Computed values

compound; symmetry; theory; result
AuCuRhZn; No. 47; SevenNet-l3i5 (machine-learned potential); "Voigt–Reuss–Hill shear modulus 43.95 GPa; E_Hill 120.2 GPa; Hill-averaged Poisson ratio 0.367; polycrystalline longitudinal sound velocity 4.153 km s⁻¹; aggregate shear-wave velocity VS 1.901 km s⁻¹; Debye characteristic temperature from elastic data 260.8 K"
N6NbTi2V3; No. 146; PET-OMat-S (machine-learned potential); "Voigt–Reuss–Hill shear modulus 169.0 GPa; E_Hill 422.0 GPa; C11 446.4 GPa; C12 129.0 GPa; C13 202.8 GPa; C33 614.7 GPa"
HfMo5; P4/mmm; PET-MAD-S 1.6 (machine-learned potential); "Voigt–Reuss–Hill shear modulus 95.23 GPa; E_Hill 241.6 GPa; C11 326.4 GPa; C12 107.3 GPa; C13 101.0 GPa; C33 295.4 GPa"
MoS6Sn2; No. 148; rVV10; "Voigt–Reuss–Hill shear modulus 23.25 GPa; E_Hill 58.66 GPa; C11 122.7 GPa; C12 32.74 GPa; C13 20.95 GPa; C33 37.78 GPa"
AlNi2Ta; No. 123; PET-OMat-S (machine-learned potential); "Voigt–Reuss–Hill shear modulus 75.85 GPa; E_Hill 199.6 GPa; C11 247.1 GPa; C12 154.3 GPa; C13 144.7 GPa; C33 240.8 GPa"
ordered Zn0.2Cd0.8S0.6Te0.4; No. 1; Stillinger-Weber (force field); "Voigt–Reuss–Hill shear modulus 29.76 GPa; E_Hill 76.10 GPa; ω_max(Γ) of the simulation cell 410.1 cm-1; ΔE_mix vs. C2 Zn5S3Te2 and C2 Cd5S3Te2 11.44 meV atom⁻¹; Hill-averaged Poisson ratio 0.278; polycrystalline longitudinal sound velocity 4.269 km s⁻¹"
Zn3Si2GeP6; C2; PET-MAD-S 1.6+D3(BJ) (machine-learned potential); "Voigt–Reuss–Hill shear modulus 51.22 GPa; E_Hill 127.6 GPa; ω_max(Γ) of the simulation cell 475.5 cm-1; ΔE_mix vs. P-4m2 ZnGeP2 and P-4m2 ZnSiP2 -0.941 meV atom⁻¹; Hill-averaged Poisson ratio 0.245; polycrystalline longitudinal sound velocity 6.377 km s⁻¹"
Br3Cl3Cs2Te; No. 8; MACE-MPA-0 (machine-learned potential); "Voigt–Reuss–Hill shear modulus 5.66 GPa; E_Hill 13.93 GPa; Hill-averaged Poisson ratio 0.231; polycrystalline longitudinal sound velocity 2.126 km s⁻¹; aggregate shear-wave velocity VS 1.258 km s⁻¹; Debye characteristic temperature from elastic data 123.2 K"
ordered ScSb0.75As0.25; No. 221; PBEsol; "Voigt–Reuss–Hill shear modulus 40.20 GPa; E_Hill 102.4 GPa; ω_max(Γ) of the simulation cell 244.7 cm-1; ΔE_mix vs. Fm-3m ScSb and Fm-3m ScAs 44.80 meV atom⁻¹; Hill-averaged Poisson ratio 0.274; polycrystalline longitudinal sound velocity 4.845 km s⁻¹"
HfZnZr; No. 107; PET-MAD-S 1.6 (machine-learned potential); "Voigt–Reuss–Hill shear modulus 32.07 GPa; E_Hill 86.71 GPa; C11 136.1 GPa; C12 55.62 GPa; C13 99.15 GPa; C33 119.4 GPa"
CuGaHg2Se4; No. 82; PBEsol; "Voigt–Reuss–Hill shear modulus 20.69 GPa; E_Hill 55.67 GPa; C11 77.46 GPa; C12 52.47 GPa; C13 51.69 GPa; C33 73.49 GPa"
TaNbSb2O10; Amm2; PBEsol; "Voigt–Reuss–Hill shear modulus 25.44 GPa; E_Hill 68.80 GPa; Hill-averaged Poisson ratio 0.352; polycrystalline longitudinal sound velocity 4.840 km s⁻¹; aggregate shear-wave velocity VS 2.313 km s⁻¹"
ordered TiS0.5Se1.5; No. 164; rVV10; "Voigt–Reuss–Hill shear modulus 24.32 GPa; E_Hill 60.50 GPa; C11 115.5 GPa; C12 27.35 GPa; C13 15.72 GPa; C33 44.99 GPa"
Al6CuRu; No. 225; r²SCAN; "Voigt–Reuss–Hill shear modulus 39.34 GPa; E_Hill 107.5 GPa; C11 217.3 GPa; C12 92.82 GPa; C44 28.68 GPa; Hill-averaged Poisson ratio 0.367"
N3SrTi2; No. 71; MACE-MPA-0 (machine-learned potential); "Voigt–Reuss–Hill shear modulus 76.03 GPa; E_Hill 191.9 GPa; Hill-averaged Poisson ratio 0.262; polycrystalline longitudinal sound velocity 6.968 km s⁻¹; aggregate shear-wave velocity VS 3.957 km s⁻¹; Debye characteristic temperature from elastic data 559.3 K"
ordered KI0.25Cl1.75; No. 1; PBEsol; "Voigt–Reuss–Hill shear modulus 4.76 GPa; E_Hill 12.54 GPa; ω_max(Γ) of the simulation cell 352.7 cm-1; ΔE_mix vs. C2/m KCl2 and C2/m KI2 47.98 meV atom⁻¹; Hill-averaged Poisson ratio 0.318; polycrystalline longitudinal sound velocity 2.851 km s⁻¹"